transition-state theory on HSE06-D3(BJ)//r²SCAN+rVV10 run on methylated amorphous SiO2 (a model of SiOCH), with 2.8 Si-CH3 and 1.4 OH per nm², reaction O-H* + MoCp2H2 → O-MoH2(C5H5)* + CpH (MoCp2H2 = bis(cyclopentadienyl)dihydridomolybdenum), 1.45 nm² cell, gas at 10 Pa (remark: r2SCAN+rVV10 missed its lab check on sticking probabilities; one patch of a glass that a learned potential made; the slab may have a lower form) finished: activation energy for reaction out of the adsorbed state from the Arrhenius equation at 250 °C = 1.95 eV, log10 of the rate constant from the adsorbed state in s⁻¹ at 250 °C = -7.2, log10 of the backward rate constant (s⁻¹) at 250 °C = 2.7, base-10 logarithm of the reactive sticking coefficient, 250 °C = -15.8
transition-state theory on rev-vdW-DF2//r²SCAN+rVV10 run on clean TiN(100), reaction Ru(chd)(CO)3 → Ru(chd)(CO)2* + CO* (Ru(chd)(CO)3 = tricarbonyl(1,3-cyclohexadiene)ruthenium), at a gas pressure of 10 Pa, in a 1.16 nm² simulation cell (remark: this method missed its lab check on sticking probabilities) finished: activation energy for reaction out of the adsorbed state from the Arrhenius equation at 250 °C = 0.62 eV, log10 of the rate constant from the adsorbed state in s⁻¹ at 250 °C = 7.7, log10 of the backward rate constant (s⁻¹) at 250 °C = 7.1, log₁₀ of the forward reaction rate per surface site (s⁻¹) at 250 °C, back reaction ignored = 1.6
transition-state theory on rev-vdW-DF2//r²SCAN+rVV10 run on amorphous Al2O3 with 7.2 OH per nm², reaction O-H* + Ru(tmm)(CO)3 → O-Ru(CO)3(tmm·H)* (Ru(tmm)(CO)3 = tricarbonyl(trimethylenemethane)ruthenium) at a full inhibitor layer of (dimethylamino)trimethylsilane (bound by SiMe3(NMe2) + H* → SiC3H9* + C2H7N; 2.7 per nm²), less one molecule per cell,, 1.11 nm² cell, gas at 10 Pa (remark: not checked against measurements; one patch of a glass that a learned potential made; the slab has a lower form; with estimated vibrations) finished: activation energy for reaction out of the adsorbed state from the Arrhenius equation at 250 °C = 1.27 eV, log10 of the rate constant from the adsorbed state in s⁻¹ at 250 °C = 0.1, log10 of the backward rate constant (s⁻¹) at 250 °C = 3.6, log₁₀ of the forward reaction rate per surface site (s⁻¹) at 250 °C, back reaction ignored = -8.6
transition-state theory on optB88-vdW//r²SCAN+rVV10 run on OH/NH-covered β-Si3N4(0001), with 6.0 OH nm⁻² and 6.0 NH nm⁻², reaction O-H* + HfCl4 → O-HfCl3* + HCl, at a gas pressure of 10 Pa, in a 1.50 nm² simulation cell (remark: r2SCAN+rVV10 missed its lab check on sticking probabilities; a lower path may exist; includes a surface proton's move; the slab has a lower form) finished: activation energy for reaction out of the adsorbed state from the Arrhenius equation at 250 °C = 1.53 eV, log10 of the rate constant from the adsorbed state in s⁻¹ at 250 °C = -2.4